{"compound": "rock-salt HfN", "space_group": "Fm-3m", "method": "vdW-DF-cx", "density of states N(E) averaged over approximately EF ± 0.2 eV [states/eV per atom]": 0.304, "mean carrier speed at the Fermi energy [10⁵ m/s]": 10.91}
{"compound": "C18H8B2N4O4", "space_group": "P-1", "system": "at 2 GPa", "method": "rVV10", "calculated Eg^dir [eV]": 0.767}